We ran PBE on Pt2CdIn3Zn2 in I4mm (remark: doubtful: it includes the strain energy of another functional's geometry) and found that its mixing energy relative to PtCd2Zn and PtIn2Zn in the P4/mmm structure is -35.83 meV per atom.